Task: estimate the DFT-r2SCAN result for Ga4Cl7 in R-3m (at 4 GPa).
Answer: hole eff. mass (directional harmonic avg.) 2.022 mₑ

Q: What does DFT-r2SCAN give for Cd4HfSnO8 in #10 (remark: doubtful)?
A: The hole eff. mass (directional harmonic avg.) is 1.498 mₑ.

Task: estimate the DFT-r2SCAN result for half-Heusler HfNiSi.
Answer: hole eff. mass (directional harmonic avg.) 0.622 mₑ

Q: What does TASK give for InGa4P5 in #44 (+4.5% uniaxial strain parallel to [100])?
A: The hole eff. mass (directional harmonic avg.) is 0.236 mₑ.

Q: What does DFT-r2SCAN give for GeZnO2 in P3m1 (remark: doubtful)?
A: The hole eff. mass (directional harmonic avg.) is 0.668 mₑ.

Task: estimate the optB88-vdW result for SrBa2F6 in #164 ([0001]–[11-20] shear strain: +3.38%) (remark: doubtful).
Answer: hole eff. mass (directional harmonic avg.) 4.870 mₑ

Task: estimate the DFT-PBEsol result for an atomically thin sheet of HfTiS6 (isotropic in-plane strain of +2%).
Answer: hole eff. mass (directional harmonic avg.) 0.483 mₑ, strain energy 6.231 meV/atom and mean in-plane 2D stress (positive = tensile) 2.483 N/m

Q: What does rev-vdW-DF2 give for h-BN in #194 (+1% equibiaxial strain in (0001)) (remark: doubtful)?
A: The hole eff. mass (directional harmonic avg.) is 0.949 mₑ.

Task: estimate the DFT-PBEsol result for Hf2ZrTiO8 in #6 (-1.6% equibiaxial strain in (001)).
Answer: hole eff. mass (directional harmonic avg.) 1.528 mₑ, strain energy 4.950 meV/atom and mean in-plane normal stress in the tension-positive convention -4.373 GPa

Task: estimate the DFT-PBE result for Al2AsSb in #160.
Answer: hole eff. mass (directional harmonic avg.) 0.180 mₑ, Voigt–Reuss–Hill shear modulus 33.19 GPa, aggregate Young's modulus Y (VRH) 83.16 GPa, c11 104.8 GPa and c12 33.16 GPa

Q: What does DFT-PBEsol give for weberite-type Y3TaO7 in #20 (+3% equibiaxial strain in (001))?
A: The hole eff. mass (directional harmonic avg.) is 1.820 mₑ, the strain energy is 16.71 meV/atom and the mean in-plane normal stress in the tension-positive convention is 6.938 GPa.

Q: What does DFT-PBE give for ZrSiC2 in #156 (P3m1 ordering, 38% unlike pairs) (remark: doubtful: the gap is so narrow that the bands may be inverted)?
A: The hole eff. mass (directional harmonic avg.) is 0.264 mₑ.

Q: What does DFT-PBE give for KBiSn2O6 in #38 (+1% uniaxial strain parallel to [010])?
A: The hole eff. mass (directional harmonic avg.) is 1.652 mₑ, the strain energy is 0.691 meV/atom and the uniaxial stress (tension positive) is 1.724 GPa.

Q: What does r²SCAN+rVV10 give for LuOCl in #129 (remark: doubtful)?
A: The hole eff. mass (directional harmonic avg.) is 1.073 mₑ.

Q: What does DFT-r2SCAN give for In3GaSe2S2 in P3m1?
A: The hole eff. mass (directional harmonic avg.) is 0.296 mₑ.

Q: What does WC give for In2Al4Sb3As3 in Cm (remark: doubtful)?
A: The hole eff. mass (directional harmonic avg.) is 0.339 mₑ.

Q: What does DFT-PBE give for LiAgCl2 in #166?
A: The hole eff. mass (directional harmonic avg.) is 1.083 mₑ.

Q: What does rev-vdW-DF2 give for TiSnS4 in #164?
A: The hole eff. mass (directional harmonic avg.) is 0.755 mₑ.

Task: estimate the optB88-vdW result for Hf3S5Se in #156.
Answer: hole eff. mass (directional harmonic avg.) 0.321 mₑ

Q: What does GFN1-xTB (tight binding) give for ZrSi7C8 in #160?
A: The hole eff. mass (directional harmonic avg.) is 1.283 mₑ.

Task: estimate the DFT (LDA) result for Sr2MgWO6 in I4/m (remark: doubtful).
Answer: hole eff. mass (directional harmonic avg.) 1.918 mₑ

Q: What does rVV10 give for AlB2N2P in #38 (remark: doubtful)?
A: The hole eff. mass (directional harmonic avg.) is 0.763 mₑ.

Q: What does PBE+rVV10L give for K2NaAsCl6 in #225 (at 4 GPa)?
A: The hole eff. mass (directional harmonic avg.) is 2.002 mₑ.

Task: estimate the DFT (LDA) result for Ba2BiTaO6 in Fm-3m.
Answer: hole eff. mass (directional harmonic avg.) 0.357 mₑ